DFT results

cubic zinc sulphide, sulfur divacancy (V_S–V_S), charge +2 by r2SCAN → ⟨q_Bader⟩ over 2 S atoms at 4.5 Å from the defect centre -0.93 e, Bader atomic charge at a single Zn site (distance to defect centre: 4.7 Å) 0.91 e, Bader atomic charge at a single S site (distance to defect centre: 5.0 Å) -0.93 e
interstitial O in amorphous In2O3, at a site where it rests at charge 0 as a peroxide ion, with O bonded to In at 2.21 Å, In at 2.42 Å, and O bonded to In at 2.25 Å, In at 2.32 Å, In at 2.56 Å by HSE06 (remark: a learned potential made the glass; not checked against measurements, and a related check on crystals missed; a single hole may be bound too weakly; one site in one model) → effective electron correlation energy (U) -0.35 eV
amorphous indium-zinc oxide (5:1 In:Zn), O atom (bonded to 4 In; 3.48 Å from the defect) at interstitial H (charge +1; as a hydroxyl; nearest metals In at 2.6 Å, In at 2.7 Å, In at 2.8 Å, In at 2.9 Å and In at 3.0 Å) by LAK on r2SCAN geometries (remark: such values missed their lab check; a learned potential made the glass; the sign means little, as η is near 1) → C_Q (e²qQ/h) of ¹⁷O -1.90 MHz
W2C (ditungsten carbide) [#162], Ta diffusion by exchange with a vacancy, on W's site, paired with a vacancy of W by PBEsol on r2SCAN geometries (remark: not checked against measurements) → solute–vacancy binding energy (positive = attractive) 0.04 eV